Calculated properties

the aqueous cleavage of the Si-Si bond of Si(OH)3-SiH2OH (a cluster model of silicon) by HF2⁻, 3 further explicit waters, etchant at 1 mol/L, associative path
functional: r2SCAN-D4/SMD//B3LYP-D4
remark: this method missed its lab check
Gibbs free energy of association of the separated reactants into the reactant complex at 25 °C: -10.7 kJ/mol
G(TS1) − G(separated reactants) for Si–F bond formation with H transfer at 25 °C: 23.8 kJ/mol
Gibbs energy change from the separated reactants to the first intermediate (adduct) at 25 °C: 19.5 kJ/mol
free energy of the Si–Si cleavage transition state TS2 at 25 °C relative to the reactants at infinite separation: 58.0 kJ/mol
ΔG of the second intermediate vs. separated reactants (bond broken, new group bound to the center, 25 °C): 25.5 kJ/mol
Gibbs energy ΔG of transition state 3 (involving 2 hydrogen transfers) at 25 °C referenced to the reactants at infinite separation: 20.9 kJ/mol